{"formula": "fluorinated monoclinic HfO2(-111) surface (18.3 F/nm²)", "case": "Si atom (bonded to 2 N and 2 C) of intact adsorbed SiMe2(NMe2)2, adsorbate coverage of 0.76 per nm²", "xc": "PBEsol ΔSCF on r2SCAN+rVV10 geometries", "remark": "not checked against measurements; the surface is metastable, as it has a lower form; a bond of the surface opens", "Si 2p3/2 core-level shift (CLS) referenced to Si with 2 N and 2 C bonded neighbours in an isolated SiMe2(NMe2)2 molecule [eV]": 2.89}
{"formula": "clean cobalt (0001) surface", "case": "reaction Ru(tmm)(CO)3 → C7H5O3Ru* + H* (by C-H scission; Ru(tmm)(CO)3 = tricarbonyl(trimethylenemethane)ruthenium) at a full inhibitor layer of aniline (bound by aniline → C6H6N* + ½ H2; 2.0 per nm²), 1.47 nm² surface unit cell", "xc": "r2SCAN+rVV10", "remark": "the inhibitors move aside, over an unknown barrier", "C–H distance between the reacting atoms in the transition state [Å]": 1.65, "H–Co distance between the reacting atoms in the transition state [Å]": 1.49, "C–Co distance between the reacting atoms in the transition state [Å]": 1.94}
{"formula": "bare Ru(0001)", "case": "RuO4 adsorbed on a full inhibitor layer of methanesulfonic acid (bound by MeSO3H → CH3SO3* + ½ H2; 5.7 per nm²), less one molecule per cell,, 1.57 nm² cell", "xc": "r2SCAN+rVV10", "nearest-neighbor distance from the molecule's O to surface Ru [Å]": 1.92, "h(Ru) of the precursor above the uppermost heavy atom of the unperturbed layer [Å]": -0.5, "net molecular charge in the adsorbed state (Bader partitioning) [e]": -1.07}
{"formula": "rock salt GaN with Sc on 50% of the cation sites", "case": "stress-free, one quasi-random Ga24Sc24N48 cell", "xc": "r²SCAN", "remark": "the same calculation in r2SCAN+rVV10 missed its lab check", "relative energy with respect to the wurtzite phase [meV per formula unit]": 190.6}
{"formula": "InGaZnO4 in the amorphous phase", "case": "Ga atom (bonded to 5 O; 3.82 Å from the defect) at an O vacancy (charge 0; the missing O was bonded to 3 In and 1 Zn; nearest metals Zn at 1.6 Å, In at 1.6 Å, In at 2.3 Å, In at 2.5 Å and Ga at 3.6 Å)", "xc": "r²SCAN", "remark": "not checked against measurements; a learned potential made the glass; with the core hole its sign may differ", "initial-state Ga 1s core-level shift (CLS) from the mean Ga binding energy in the defect-free film [eV]": 0.15, "initial-state Ga 1s core-level binding energy shift relative to the same atom in the defect-free structure [eV]": 0.13}
{"formula": "clean (100)-oriented TiN surface", "case": "Cl atom (bonded to Ti of the surface) of reacted SiCl4 (split into Cl3Si (on Ti) and Cl (on Ti)), adsorbate coverage of 0.86 per nm²", "xc": "r2SCAN+rVV10", "remark": "other products may be lower", "adsorbate–surface Cl–Ti bond length [Å]": 2.33, "height above the topmost non-hydrogen atom of the adsorbate-free surface [Å]": 2.4}
{"formula": "N2* on Mo(110)", "xc": "RPBE//rev-vdW-DF2", "remark": "the same calculation in rev-vdW-DF2 missed its lab check", "surface binding energy of the adsorbate, E_b (negative if bound) [eV]": -0.78, "formation energy with NH3(g) and H2(g) as reference states [eV]": 0.83}
{"formula": "SrO/BaO superlattice (rock salt, (001) orientation)", "case": "2 and 2 cation planes in turn, stress-free, space group P4/nmm, pseudocubic axes a ≤ b, single domain at 0 K and fixed strain", "xc": "DFT-LDA", "remark": "not checked against measurements", "Tr(ε_static)/3": 34.2, "zero-frequency relative permittivity along the layer normal": 32.0, "static ε_r (E ∥ a)": 35.3, "static dielectric tensor component ε_bb": 35.3, "c-axis static κ": 32.0}
{"formula": "an isolated pair of neutral Li and Bi atoms", "case": "lowest electronic state found, relative to the separate atoms", "xc": "scalar-relativistic PBE0", "remark": "not checked against measurements", "interatomic potential energy U(r) at r = 0.4 Å [eV]": 812.9, "interatomic potential energy U(r) at r = 0.45 Å [eV]": 591.5, "interatomic potential energy U(r) at r = 0.5 Å [eV]": 441.7, "interatomic potential energy U(r) at r = 0.6 Å [eV]": 262.4}
{"formula": "gas-phase dissociative electron attachment e⁻ + RuMeCl → RuMe + Cl⁻", "xc": "ωB97M-V//ωB97X-D3(BJ)", "remark": "not checked against measurements; a ground state's spin is unsure", "thermochemical reaction threshold ΔE(0 K) [eV]": 0.07}
{"formula": "gas-phase dissociative ionization e⁻ + TiCp(OH)2 → Ti(OH)2 + Cp⁺ + 2 e⁻", "xc": "r2SCAN-D4//ωB97X-D3(BJ)", "remark": "not checked against measurements", "thermochemical reaction threshold ΔE(0 K) [eV]": 12.20}
{"formula": "α-cristobalite SiO2(101) with 4.9 × 10¹⁴ F atoms per cm²", "case": "ligand transfer F* + BBr3 → Br* + BFBr2, which hands Br to a top Si atom (originally bonded to 3 O and 1 F), surface unit cell of 1.63 nm²", "xc": "RPBE//r2SCAN+rVV10", "remark": "not checked against measurements", "E_ads before reaction (negative = bound) [eV]": 0.27, "ΔE (separated reactants → separated products) [eV]": -0.01, "ΔE_rxn (separated reactants → adsorbed products, before desorption) [eV]": 0.20, "energy change on desorption of the gaseous product [eV]": -0.21}
{"formula": "the reaction SiC* → C* + Si* on Si-terminated C54-TiSi2(111)", "xc": "harmonic transition-state theory on rev-vdW-DF2", "remark": "this method missed its lab check on barriers", "log10 of the forward rate coefficient in s⁻¹ at 200 °C": -0.3, "log10 of the forward rate coefficient in s⁻¹ at 300 °C": 2.0, "log10 of the forward rate coefficient in s⁻¹ at 400 °C": 3.7}
{"formula": "NO adsorbate on a clean CoSi2(111) substrate ending in a Si/Co/Si trilayer", "case": "associative (non-dissociative) adsorption at 0.91 nm⁻²", "xc": "r2SCAN+rVV10", "net Bader charge of the adsorbate [e]": -2.06, "work function shift upon adsorption [eV]": 0.00, "absolute Hirshfeld spin moment of the adsorbate [μ_B]": 0.00}
{"formula": "electron-impact ion-pair formation from gas-phase SiCl3(NH2) giving SiCl2(NH2)⁺ and Cl⁻", "xc": "PBE0-D3(BJ)//ωB97X-D3(BJ)", "remark": "not checked against measurements", "thermochemical reaction threshold ΔE(0 K) [eV]": 8.20}
{"formula": "the gas-phase dissociative ionization e⁻ + Ge(OH)3 → Ge(OH)2 + OH⁺ + 2 e⁻", "xc": "r2SCAN-D4//ωB97X-D3(BJ)", "remark": "not checked against measurements", "thermochemical reaction threshold ΔE(0 K) [eV]": 15.16}
{"formula": "(10-10)-oriented wurtzite ZnO with 0.7 HBr/nm² adsorbed on a previously adsorbate-free surface", "case": "surface unit cell of 1.34 nm²", "xc": "r2SCAN+rVV10", "remark": "from a provisional projection", "ICOHP_avg,before of retained O–Zn back bonds for surface O that ends up bonded to 1 added H [eV]": -2.56, "post-modification mean ICOHP of surviving back bonds to Zn at surface O bonded to 1 added H [eV]": -1.60}
{"formula": "wurtzite-type Al0.75Sc0.25N with magnesium substituted on 2.08% and zirconium on 2.08% of the cation sites", "case": "0 GPa, Al34Sc12ZrMgN48 quasirandom supercell, single configuration, one polar domain", "xc": "r²SCAN", "remark": "not checked against measurements", "piezoelectric coefficient e33 [C/m²]": 2.19, "piezoelectric coefficient e31 [C/m²]": -0.68, "piezoelectric coefficient e15 [C/m²]": -0.27, "effective thin-film piezoelectric coefficient e31,f [C/m²]": -1.82}
{"formula": "Si-I", "case": "pair made of a substitutional B impurity and a lattice vacancy, charge -1, spin 1, about C3v symmetry, nucleus: B with 3 Si at 2.04 Å, part of the defect, 4.16 Å from the atom with the most spin", "xc": "HSE", "¹¹B quadrupolar coupling constant C_Q [MHz]": 4.33, "asymmetry parameter η": 0.00, "N↑ − N↓ in the atom's Voronoi cell [electrons]": -0.006, "spin-up minus spin-down p occupation in the atom's PAW sphere [electrons]": -0.001}
{"formula": "amorphous indium-zinc oxide (1:2 In:Zn)", "case": "O atom (bonded to 2 In and 2 Zn at 1.96 to 2.26 Å), pristine, quenched model 2", "xc": "HSE06 on r2SCAN geometries", "remark": "such values missed their lab check; a learned potential made the glass", "¹⁷O QCC (C_Q) [MHz]": -3.29}
{"formula": "In2O3 in the amorphous phase", "case": "O atom (bonded to 3 In at 2.05 to 2.11 Å), pristine, quenched model 1", "xc": "r2SCAN with semicore states", "remark": "such values missed their lab check; a learned potential made the glass", "¹⁷O QCC (C_Q) [MHz]": 4.31}
{"formula": "zircon (O4SiZr)", "case": "vacancy on the O sublattice, q = 0", "xc": "r²SCAN", "remark": "such values missed their lab check; the frozen core may make Si's shifts 10 to 20% too large", "initial-state chemical shift of the silicon 2p binding energy for one atom 1.4 Å from the centre of the defect, referenced to the perfect lattice [eV]": -0.47, "initial-state chemical shift of the silicon 2p binding energy for one atom 3.3 Å from the centre of the defect, referenced to the perfect lattice [eV]": 0.04, "initial-state chemical shift of the silicon 2p binding energy for one atom 4.0 Å from the centre of the defect, referenced to the perfect lattice [eV]": 0.16}
{"formula": "wurtzite AlN doped with 16.7% In on the cation sites", "case": "(0001) film, 0% epitaxial strain, one Al40In8N48 SQS supercell, single-domain state", "xc": "GGA-PBEsol", "remark": "the same calculation in r2SCAN+rVV10 missed its lab check", "substrate-clamped piezoelectric constant d33,f in the out-of-plane direction [pm/V]": 4.15}
{"formula": "Hf0.5Zr0.5O2, o-phase, Pbca, antipolar", "case": "in-plane lattice fixed to the polar phase's (111) plane at -3% biaxial strain, most stable orientation of this phase, one Hf16Zr16O64 special quasirandom structure", "xc": "DFT-LDA", "remark": "not checked against measurements", "energy difference from the polar Pca2_1 film, E − E_film(Pca2_1) [meV per formula unit]": -24.2}